DFT results

When LuPt7 (#225) is calculated with WC (remark: doubtful), the DOS near EF (about ±0.2 eV) is 1.031 states/eV per atom.
We ran r2SCAN meta-GGA on Nb2NiBi (#11) and found that its DOS near EF (about ±0.2 eV) is 0.810 states/eV per atom, its G_VRH is 34.23 GPa, its E_VRH is 95.05 GPa, its VRH Poisson's ratio is 0.388, its vL (polycrystal) is 4.269 km/s and its transverse sound velocity vt of the polycrystalline aggregate is 1.824 km/s.
We ran rev-vdW-DF2 on ordered Hf0.75Zr0.25Se2 (#166) and found that its onset of the high-absorption region (α ≥ 10/μm) is 1.448 eV, its reflectivity R(λ = 589 nm) is 54.12 %, its n at 589 nm is 2.753, its 589 nm extinction coefficient is 3.149, its n at 193 nm is 1.851 and its 193 nm extinction coefficient is 2.067.
When NiPdSn8 (#21) is calculated with PET-OMat-S (machine-learned potential), the wavenumber of the lowest-lying optical phonon at the Brillouin zone centre (negative if imaginary) is 44.40 cm^-1.
We ran PBE0 on Cs3LuF6 (#225) (on the lattice of Cs3ScF6) and found that its calculated band gap is 8.42 eV.
We ran rev-vdW-DF2 on ordered GeSe0.5Te0.5 (#31) (+2.4% biaxial strain in the (010) plane) and found that its hole effective mass mh* harmonically averaged over directions is 0.348 m_0, its energy relative to the unstrained structure is 7.187 meV per atom and its avg. in-plane stress (+ = tension) is 1.787 GPa.
When LaZn3Al (#107) (+0.8% uniaxial strain along [110]) is calculated with HSE06 hybrid DFT, the DOS near EF (about ±0.2 eV) is 0.318 states/eV per atom.
When HfPtVS6 (#149) is calculated with rev-vdW-DF2, the V/N is 19.6 A^3/atom.